formula & symmetry & case & functional & remark & result \\
\hline
RuWNiAl & #216 & with the lattice vectors of RuCoNiAl & GGA-PBEsol & - & density of states N(E) averaged over approximately EF ± 0.2 eV 0.666 states/eV per atom; average Fermi velocity 3.252 10⁵ m/s; largest atomic spin magnetic moment 0.000 Bohr magnetons; directionally averaged bare plasma frequency 4.480 eV; bulk resistivity × MFP, directional mean 9.562 10⁻¹⁶ Ω m² \\
Hg2AsCl & #160 & - & LDA+SOC & - & density of states N(E) averaged over approximately EF ± 0.2 eV 0.176 states/eV per atom; average Fermi velocity 2.597 10⁵ m/s \\
Ti3NiSi4 & #6 & +0.75% uniaxial strain parallel to [001] & GGA-PBEsol & - & density of states N(E) averaged over approximately EF ± 0.2 eV 0.582 states/eV per atom \\
B2 PtAl & #221 & - & GGA-PBE & - & density of states N(E) averaged over approximately EF ± 0.2 eV 0.335 states/eV per atom; average Fermi velocity 9.394 10⁵ m/s \\
SnSi6C3 & Cm & +5.4% shear strain between [100] and [010] & r²SCAN & - & density of states N(E) averaged over approximately EF ± 0.2 eV 0.205 states/eV per atom; E_strain 8.038 meV per atom; shear stress τ 3.404 GPa \\
WHfO4 & #65 & (001) in-plane biaxial strain of +1.2% & WC & - & density of states N(E) averaged over approximately EF ± 0.2 eV 0.728 states/eV per atom \\
tetragonal ZrAl3 & - & (001) in-plane biaxial strain of +4.5% & r²SCAN & - & density of states N(E) averaged over approximately EF ± 0.2 eV 0.304 states/eV per atom; E_strain 51.95 meV per atom; avg. in-plane stress (+ = tension) 9.784 GPa \\
Pd2GeBi & Cm & +1% uniaxial strain along [100] & GGA-PBE & - & density of states N(E) averaged over approximately EF ± 0.2 eV 0.356 states/eV per atom; E_strain 0.306 meV per atom; uniaxial stress (tension positive) 0.571 GPa \\
CoNi3Si4 & #6 & strained +1.5% in shear between [100] and [010] & GGA-PBE & - & density of states N(E) averaged over approximately EF ± 0.2 eV 0.277 states/eV per atom; E_strain 1.131 meV per atom; shear stress τ 1.992 GPa \\
TeMoO6 & #25 & - & LDA & doubtful & density of states N(E) averaged over approximately EF ± 0.2 eV 0.141 states/eV per atom \\
B1 ScN & - & -2.4% uniaxial strain parallel to [110] & GGA-PBEsol & - & density of states N(E) averaged over approximately EF ± 0.2 eV 0.031 states/eV per atom; E_strain 8.360 meV per atom; uniaxial stress (tension positive) -10.14 GPa \\
HfRhGe & P-62m & at 4 GPa & r²SCAN & - & density of states N(E) averaged over approximately EF ± 0.2 eV 0.566 states/eV per atom \\
In4ISe2S & #8 & external pressure of 4 GPa & LDA & - & density of states N(E) averaged over approximately EF ± 0.2 eV 0.363 states/eV per atom \\
CoNiO4 & - & ultrathin sheet, uniaxially strained by -1% along a shortest lattice vector & WC & - & density of states N(E) averaged over approximately EF ± 0.2 eV 0.447 states/eV per atom; degree of spin polarisation around EF -92.97 %; largest atomic spin magnetic moment 0.753 Bohr magnetons; E_strain 0.924 meV per atom; uniaxial stress (tension positive) -1.286 N/m \\
hcp Al & - & - & GGA-PBE & - & density of states N(E) averaged over approximately EF ± 0.2 eV 0.409 states/eV per atom; average Fermi velocity 15.05 10⁵ m/s \\
La2Au2GeIn & P3m1 & +3% uniaxial strain along [1-100], other dimensions held & GGA-PBE & - & density of states N(E) averaged over approximately EF ± 0.2 eV 0.678 states/eV per atom; E_strain 7.310 meV per atom; uniaxial stress (tension positive) 2.972 GPa \\